Simulation summary

With r2SCAN+rVV10, we obtain for Be(NH3)2F2 (space group P21/c) a volume per atom of 7.4 A^3/atom.
With r²SCAN, we obtain for CaIrPd (space group Imma) an elastic tensor component C11 of 267 GPa, an elastic tensor component C12 of 96.6 GPa, an elastic tensor component C13 of 127 GPa, an elastic tensor component C22 of 197 GPa, an elastic tensor component C23 of 93.5 GPa and an elastic tensor component C33 of 189 GPa.
With r2SCAN+rVV10, we obtain for Ag2MnAsSe4 (space group I-4) a magnitude of e²qQ/h at the As site of 2.21 MHz, an As NQR frequency ν_NQR (highest line) of 1.10 MHz, an electric field gradient (EFG) Vzz at selenium nuclei of 31.6 ×10²¹ V/m² and a η of the EFG at Se of 0.04.
Calculations on Ag4SbS5 (space group I4/m) with r²SCAN yield an E_form of -0.12 eV atom⁻¹.